Computed values

At the r²SCAN+rVV10 level, Ag_1 on Rh(100) (remark: the program warned about an electronic state) shows a d_min(adatom–Rh) at the saddle point of the lowest-energy hopping path of 2.62 angstrom, a hTS of the easiest hop (zero at the clean surface's outermost atom) of 2.20 angstrom, a Bader charge at the saddle point of the lowest-barrier hop of 0.13 e and an unsigned Hirshfeld spin moment of the adatom in the transition state for the easiest hop of 0.00 μ_B.